MgAl2O4 (magnesium aluminum oxide) (#160), Hg incorporated on the Al sublattice (Hg_Al) (4-fold site), 1 out of 8
functional: DFT-LDA
net spin magnetization integrated over the cell: 1 μ_B
largest atomic spin magnetic moment: 0.221 μ_B

B2 potassium bromide, neutral interstitial H (H_i), 32-atom host supercell
functional: GGA-PBEsol
net spin magnetization integrated over the cell: 1 μ_B
largest atomic spin magnetic moment: 0.503 μ_B

CdZnO2 (Pmn21), Fe substituting for Zn, 1 in 8
functional: optB88-vdW
remark: doubtful: the moment doesn't fit the electron count, so bands are partly filled on this k-mesh
net spin magnetization integrated over the cell: 4.886 μ_B
largest atomic spin magnetic moment: 3.833 μ_B

AlGa2As3 (#156), neutral vacant As site (Va_As) (next to 1 Al and 3 Ga), 24-atom host supercell
functional: vdW-DF
remark: doubtful
net spin magnetization integrated over the cell: 0.252 μ_B
largest atomic spin magnetic moment: 0.047 μ_B

KCrS2 (potassium chromium disulfide) (#166), Sr incorporated on the K sublattice (Sr_K), Sr doping level: 25%
functional: GGA-PBEsol
remark: doubtful: the moment doesn't fit the electron count, so bands are partly filled on this k-mesh
net spin magnetization integrated over the cell: 11.98 μ_B
largest atomic spin magnetic moment: 2.913 μ_B

GeS2 (germanium(IV) sulfide) (#12), Al incorporated on the Ge sublattice (Al_Ge), 1 out of 12
functional: DFT-LDA
remark: doubtful: the moment doesn't fit the electron count, so bands are partly filled on this k-mesh
net spin magnetization integrated over the cell: 0.850 μ_B
largest atomic spin magnetic moment: 0.151 μ_B

Hf2S3Se, neutral S vacancy (site 1 of 3) in a sheet, 36-atom cell
functional: DFT-LDA
remark: doubtful: the moment doesn't fit the electron count, so bands are partly filled on this k-mesh
net spin magnetization integrated over the cell: 0.755 μ_B
largest atomic spin magnetic moment: 0.058 μ_B

α-magnesium antimonide, neutral vacant Sb site (Va_Sb), 30-atom host supercell
functional: GGA-PBEsol
remark: doubtful
net spin magnetization integrated over the cell: 0.000 μ_B
largest atomic spin magnetic moment: 0.000 μ_B

HgZnS2 (P63mc), Au substituting for Hg, 1 in 8
functional: AM05
remark: doubtful: the moment doesn't fit the electron count, so bands are partly filled on this k-mesh
net spin magnetization integrated over the cell: 0.555 μ_B
largest atomic spin magnetic moment: 0.112 μ_B

In2Ga2SSe3 (P3m1), Cd substituting for Ga (next to 1 Ga and 3 Se), 1 in 8
functional: PBE+D3
remark: doubtful
net spin magnetization integrated over the cell: 0.000 μ_B
largest atomic spin magnetic moment: 0.000 μ_B

MnLi2N2 (#164), neutral vacant Mn site (Va_Mn), 45-atom host supercell
functional: PBEsol+U
net spin magnetization integrated over the cell: 20 μ_B
largest atomic spin magnetic moment: 3.271 μ_B

Ca2AsCl (P3m1), neutral As vacancy, 36-atom cell
functional: GGA-PBEsol
net spin magnetization integrated over the cell: 0.998 μ_B
largest atomic spin magnetic moment: 0.027 μ_B

Mg3SSe2 (#156), Sb incorporated on the S sublattice (Sb_S), 1 out of 4
functional: GGA-PBE
net spin magnetization integrated over the cell: 0.997 μ_B
largest atomic spin magnetic moment: 0.269 μ_B

Zn4Se3Te (P3m1), Cl substituting for Se (site 1 of 3), 16.7% Cl
functional: HSEsol
remark: doubtful
net spin magnetization integrated over the cell: 0.125 μ_B
largest atomic spin magnetic moment: 0.046 μ_B

hexagonal CsMgCl3 (P63/mmc), neutral Cl vacancy, 30-atom cell
functional: PBE+D3(BJ)
net spin magnetization integrated over the cell: 0.999 μ_B
largest atomic spin magnetic moment: 0.047 μ_B

BAl3P2As2 (#156), neutral Al on the As site (Al_As) (next to 1 Al and 3 B), 32-atom host supercell
functional: r²SCAN
remark: doubtful: the moment doesn't fit the electron count, so bands are partly filled on this k-mesh
net spin magnetization integrated over the cell: 1.669 μ_B
largest atomic spin magnetic moment: 0.100 μ_B